## gaseous Ni(PF3)2, name: bis(trifluorophosphine)nickel
ωB97X-D3(BJ) results
r(Ni-P) (center to ligand): 2.052 Å
∠P–Ni–P: 128 degrees